{"compound": "unsupported (110) nanosheet comprising 6 cationic layers of t-ZrO2 (P42/nmc)", "system": "hkl in the 3.6 × 3.6 × 5.2 Å cell setting, 2 H2O/26 Å² adsorbed on each face", "method": "HSE06 on r²SCAN+rVV10 geometries", "remark": "the same calculation in r2SCAN+rVV10 missed its lab check", "surface energy (mean of both faces, relative to the crystal and free H2O at 0 K) [J m⁻²]": -0.12, "E_ads per H2O on the clean slab (negative if exothermic) [eV]": -1.570}